crystal	symmetry	system	method	remark	result
a free-standing (100) film of 6 cation layers cut from non-polar orthorhombic (Pbcn) Hf0.5Zr0.5O2	-	indexed on a 4.9 × 5.7 × 5.2 Å cell, Hf and Zr in alternate planes, bare	PBEsol on r2SCAN+rVV10 geometries	not checked against measurements	surface formation energy (mean of both faces) 1.86 J m⁻²; E_rel (reference: bulk monoclinic P21/c) 719.6 meV per cation; E_rel of the parent crystal (reference: bulk monoclinic P21/c) 146.2 meV per cation; magnitude of the vacuum potential step across the slab 0.00 eV
TaSi2	P6422	(10-10) surface, outer planes as cut: Si2/Si/Ta2/Si at depths of 0.0/0.7/1.4/2.2 Å	r2SCAN+rVV10//rev-vdW-DF2	not checked against measurements	surface formation energy (at mid-range chemical potentials) 2.37 J m⁻²
isolated slab with 6 metal-atom layers built from bulk ferroelectric Pca21 HfO₂ in the (100) orientation	-	polar axis c, with 2 HF taken up on each face per 25 Å² cell	PBEsol on r2SCAN+rVV10 geometries	not checked against measurements	surface formation energy (mean of both faces, relative to the crystal and free HF at 0 K) -0.83 J m⁻²; E − E_ref (ref.: bulk monoclinic P21/c with isolated HF at 0 K) -158.5 meV per cation; E_rel of the parent crystal (reference: bulk monoclinic P21/c) 60.0 meV per cation; energy of adsorption on the initially bare film, per HF (negative when energetically favoured) -1.943 eV
free-standing ZrO₂ slab (parent phase: antipolar orthorhombic Pbca, orientation: (100), cation layers: 6)	-	indexed on a 10.1 × 5.3 × 5.1 Å cell, with 1 × (O replaced by NH) on each face per 27 Å² cell	HSE06 on r2SCAN+rVV10 geometries	not checked against measurements	surface formation energy (mean of both faces, relative to the crystal and free NH3 and H2O at 0 K) 2.47 J m⁻²; energy with respect to the bulk monoclinic (P21/c) phase and isolated NH₃ and H₂O molecules at 0 K 743.4 meV per cation; E_rel of the parent crystal (reference: bulk monoclinic P21/c) 55.1 meV per cation; ΔE_rxn of the bare slab with NH₃, evolving H₂O, per O exchanged for NH (negative if exothermic) 1.204 eV
CuAl	C2/m	(201) surface, outer planes as cut: Cu2/Cu/AlCu/Al at depths of 0.0/0.1/0.7/0.8 Å, axes: 12.1 × 4.1 × 6.9 Å	r2SCAN+rVV10//rev-vdW-DF2	not checked against measurements	surface formation energy (at mid-range chemical potentials) 2.28 J m⁻²
a free-standing (100) film of 2 cation layers cut from cubic (fluorite, Fm-3m) CeO2	-	bare	LDA on r2SCAN+rVV10 geometries	not checked against measurements; it may have no barrier to the lower form; only metastable	surface formation energy (mean of both faces) 1.93 J m⁻²; energy relative to the bulk cubic (fluorite, Fm-3m) phase 1776.5 meV per cation; magnitude of the vacuum potential step across the slab 0.03 eV
a free-standing (-201) film of 6 cation layers cut from β (C2/m) Ga2O3	-	indexed on a 12.2 × 3.0 × 5.8 Å cell, 2×1 cell, with 1 H2O taken up on each face per 45 Å² cell	PBEsol on r2SCAN+rVV10 geometries	the same calculation in r2SCAN+rVV10 missed its lab check	surface formation energy (mean of both faces, relative to the crystal and free H2O at 0 K) 0.44 J m⁻²; energy of adsorption on the initially bare film, per H₂O (negative when energetically favoured) -1.337 eV
free-standing brookite TiO₂ nanosheet with (100) faces and 6 cation layers	-	indexed on a 9.2 × 5.4 × 5.1 Å cell, with 3 HF taken up on each face per 28 Å² cell	r2SCAN+rVV10	not checked against measurements	surface formation energy (mean of both faces, relative to the crystal and free HF at 0 K) -1.11 J m⁻²; energy of adsorption on the initially bare film, per HF (negative when energetically favoured) -1.439 eV
ZrAl₃ (zirconium trialuminide)	I4/mmm	(101) surface, outer planes as cut: Al/Al/Al/Zr at depths of 0.0/0.5/1.0/1.5 Å, axes: 4.0 × 4.0 × 17.3 Å	RPBE//rev-vdW-DF2	not checked against measurements	surface formation energy (at mid-range chemical potentials) 1.67 J m⁻²
RuAl (ruthenium aluminide)	Pm-3m	(2 -1 1)-oriented surface, unreconstructed, vicinal to Al-ended (100), second lowest-energy edge termination in PBEsol at midway chemical potentials, whose least coordinated atom is Al with 4 neighbours, with 1 more Al atom per period than the crystal and its terraces would have	r2SCAN+rVV10 on rescaled PBEsol geometries	not checked against measurements	surface formation energy (chemical potentials midway between the pure elements' limits) 2.77 J m⁻²
Rh₂Si	Pnma	(101) surface, outer planes as cut: Rh/Rh/Si/Rh at depths of 0.0/0.8/1.2/1.4 Å, axes: 5.5 × 3.9 × 7.4 Å	rev-vdW-DF2	not checked against measurements	surface formation energy (at mid-range chemical potentials) 2.61 J m⁻²; surface formation energy (Si-poor limit) 2.50 J m⁻²; surface formation energy (Si-rich limit) 2.71 J m⁻²
isolated GaN(11-20) slab of 10 cation planes built from the P6_3mc wurtzite phase	-	with 1 HCl taken up on each face per 29 Å² cell	r2SCAN on r2SCAN+rVV10 geometries	not checked against measurements	surface formation energy (mean of both faces, relative to the crystal and free HCl at 0 K) 0.49 J m⁻²; total energy minus the energies of bulk wurtzite (B4, P63mc) and isolated HCl at 0 K 86.8 meV per cation; energy of adsorption on the initially bare film, per HCl (negative when energetically favoured) -2.639 eV